With r2SCAN+rVV10, we obtain for As1 Li1 Se1 Si1 in #29 a volume of 22.0 Å³/atom.

With r2SCAN, we obtain for B8 Hf5 Sn2 in #187 a volume of 12.6 Å³/atom.